{"formula": "zinc-blende GaSb", "sg": "F-43m", "case": "Be on Ga's site next to a vacancy of Sb, charge 0, Cs symmetry", "xc": "PBEsol at r2SCAN's lattice", "mean bond length d_Be–Sb from the defect Be to its 3 nearest Sb atoms (64-atom host supercell, 1×1×1 k-mesh) [Å]": 2.416}